Calculated properties

Compound & Space group & Case & Theory & Result \\
\hline
orthorhombic W$_2$MoO$_9$ (tungsten molybdenum oxide) & Cmmm & - & LDA & calculated electronic band gap 0.25 eV \\
Sr3Pt2O7 & C2/m & - & MACE-MPA-0 (machine-learned potential) & G$_{Hill}$ 49.08 GPa; isotropic Young's modulus in the Voigt–Reuss–Hill (VRH) scheme 129.8 GPa; Poisson's ratio (Voigt–Reuss–Hill average) 0.322; polycrystalline longitudinal sound velocity 4.980 km/s; transverse sound velocity v$_t$ of the polycrystalline aggregate 2.551 km/s; Debye temperature from elastic constants 352.7 K \\
CdVO3 & Cmcm & - & PBEsol & largest atomic spin magnetic moment 0.965 Bohr magnetons \\
AlBN2 & P3m1 & at 10 GPa & HSE06@PBE & calculated lowest direct band-gap energy E$_{dir}$ 6.433 eV \\